Formula & Symmetry & System & Theory & Remark & Result & expt. \\
\hline
Ag$_{3}$O & P-31m & - & r²SCAN & - & volumetric mass density 9.23 g/cm³; decomposition energy (negative if stable) -16 meV per atom; Fermi-level density of states 0.14 per eV per atom & - \\
La$_{10}$Dy$_{2}$Al$_{3}$Sn & P4/mmm & - & anisotropic Eliashberg theory in r²SCAN & - & Tc within anisotropic Migdal-Eliashberg theory at the r2SCAN level 10.2 K & - \\
NbNi5Ga4 & P63/mmc & compare: mixture & GGA-PBEsol & - & GGA-PBEsol bandgap E$_{g}$ 0.00 eV & - \\
TaVTe & P4/nmm & treated as non-magnetic & r²SCAN+rVV10 & - & atomic volume 20.1 Å3/atom & - \\
HgGaBSe4 & I-4 & - & r²SCAN & - & ΔE$_{f}$ -0.38 eV atom⁻¹ & - \\
BaCu2Sb2 & P4/nmm & - & r²SCAN & - & α$_{sol}$ (flat surface) 50 %; localized surface plasmon resonance quality factor −ε$_{1}$/ε$_{2}$ at 633 nm 0.00; optical reflectivity at a wavelength of 633 nm 34 %; visible light transmittance of a film 10 nm thick 34 % & - \\
BiTiSbO$_{6}$ & P-31c & - & r²SCAN & - & r2SCAN electronic dielectric constant 5.42 & - \\
LiZn$_{2}$ & Fd-3m & - & r²SCAN, from the optical spectrum & - & plasma frequency ω$_{p}$ of the free electrons 6.14 eV & - \\
ordered Hf$_{0.5}$Zr$_{0.5}$ & P-6m2 & - & PBEsol, harmonic & - & minimum PBEsol ω$_{opt}$ at Γ (< 0 if imaginary) 69 cm-1; highest zone-centre vibrational frequency in PBEsol neglecting LO–TO splitting 199 cm-1; lowest cell-doubling zone-boundary phonon frequency from PBEsol (imaginary frequencies given as negative) 47 cm-1; PBEsol minimum phonon frequency ω$_{min}$ (negative if imaginary, otherwise set to 0) 0 cm-1; PBEsol highest phonon frequency ω$_{max}$ 207 cm-1; mean vibrational frequency calculated with the PBEsol functional 121 cm-1 & - \\
K$_{2}$Al$_{2}$As$_{2}$O$_{7}$ & P6$_{3}$mc & - & r²SCAN+rVV10 & - & net magnetic moment μ 0.00 μB per atom & - \\
Rh$_{3}$PbBi$_{2}$ & P6/mmm & - & r²SCAN & - & volumetric mass density 12.05 g/cm³; decomposition energy (negative if stable) 143 meV per atom; cohesive energy 4.00 eV atom⁻¹; Fermi-level density of states 0.76 per eV per atom & - \\
BaGa$_{2}$Po$_{4}$ & I422 & - & HSE & - & theoretical electronic band gap 0.37 eV & - \\
NaZn$_{2}$Bi$_{2}$ & I4/mmm & - & r²SCAN+rVV10, for the best-conducting or the mean polarisation & - & energy ħω_pl of the lowest plasma resonance (highest-conductivity or mean polarisation) 1.83 eV & - \\
Cs$_{6}$CdPb$_{8}$ & R-3 & - & r²SCAN+rVV10 & - & theoretical electronic band gap 1.05 eV & - \\
Ba$_{15}$Be$_{4}$O$_{12}$Te$_{7}$ & P-3m1 & - & HSE & - & theoretical electronic band gap 1.55 eV & - \\
Ba$_{2}$SeCl$_{2}$ & I4/mmm & - & r²SCAN+rVV10 & without LO-TO splitting & highest Γ-point phonon frequency 212 cm-1 & - \\
Pd$_{4}$As & P-42$_{1}$c & - & r²SCAN & - & atomic volume 15.5 Å3/atom & - \\
Cs$_{2}$Mo$_{3}$Te$_{3}$ & P-6m2 & - & r²SCAN+rVV10 & - & ΔE$_{f}$ -0.61 eV atom⁻¹ & - \\
BaGaSbO & R3m & - & r²SCAN & - & ΔE$_{f}$ -1.67 eV atom⁻¹ & - \\
LiCa$_{2}$NF$_{2}$ & Immm & - & r²SCAN & - & net magnetic moment μ 0.00 μB per atom & - \\
Pt3ZrTi2S12 & P-31m & - & r²SCAN+rVV10 & - & atomic volume 19.8 Å3/atom & - \\
galenobismutite (PbBi$_{2}$S$_{4}$) & - & - & r²SCAN & - & volumetric mass density 6.85 g/cm³; decomposition energy (negative if stable) 0 meV per atom; cohesive energy 3.24 eV atom⁻¹ & density 7.04 g/cm³ (galenabismuthite, 298 K, specific gravity) \\
LiScIn$_{2}$Cl$_{6}$ & Fm-3m & - & an optimally tuned hybrid with spin-orbit coupling & - & theoretical electronic band gap 5.63 eV & - \\
TeSe & P3121 & - & optB86b-vdW & - & volumetric mass density 5.92 g/cm³; decomposition energy (negative if stable) 4 meV per atom & - \\
LiTlBeCl$_{6}$ & P1 & - & r²SCAN+rVV10 & - & atomic volume 23.2 Å3/atom & - \\
zincblende aluminum phosphide & F-43m & - & r²SCAN & - & theoretical Kane energy at the minimum direct band gap 16.56 eV & - \\
SnO(CO$_{3}$) & Amm2 & - & r²SCAN+rVV10 & - & ΔE$_{f}$ -1.33 eV atom⁻¹ & - \\
La2Th & I4/mmm & - & r²SCAN & - & volumetric mass density 7.99 g/cm³; cohesive energy 4.61 eV atom⁻¹; Fermi-level density of states 0.98 per eV per atom & - \\
rubidium hydrogen selenide & P2$_{1}$/m & - & r²SCAN+rVV10 & - & volumetric mass density 3.25 g/cm³; cohesive energy 2.78 eV atom⁻¹ & - \\
VCoP$_{2}$ & P-3m1 & - & r²SCAN & - & maximum magnetic moment on an individual atom 1.20 Bohr magnetons; magnetization 0.00 T; absolute spin polarisation at the Fermi level 0.0 %; energy gain of the FM state over the most stable alternative spin configuration -41 meV per magnetic atom & - \\
TaBe2B3 & P3m1 & - & GGA-PBEsol & - & net magnetic moment μ 0.00 μB per atom & - \\
orthorhombic copper germanium selenide & - & - & HSE & - & bandgap calculated with the HSE06 hybrid functional 0.09 eV & band gap 0.8 eV \\